When In3GaN4 [P3m1] (+0.8% uniaxial strain along [0001]) is calculated with PBE, the strain energy per atom is 0.575 meV per atom and the axial stress under uniaxial loading (tensile positive) is 1.643 GPa.
When Cs2SnBrClI4 [I4mm] (biaxially strained by -1.5% in the (001) plane) is calculated with r²SCAN, the strain energy per atom is 1.176 meV per atom and the half-trace of the in-plane stress tensor (compression negative) is -0.281 GPa.
When Fe3Co4Ni2Si3 [P-3m1] (biaxially strained by +1% in the (0001) plane) is calculated with MACE-MPA-0 (machine-learned potential), the strain energy per atom is 2.966 meV per atom and the half-trace of the in-plane stress tensor (compression negative) is 4.184 GPa.
We ran MACE-MPA-0 (machine-learned potential) on MgCd2ZnO4 [Cm] (-0.75% uniaxial strain along [100]) and found that its strain energy per atom is 0.208 meV per atom and its axial stress under uniaxial loading (tensile positive) is -0.611 GPa.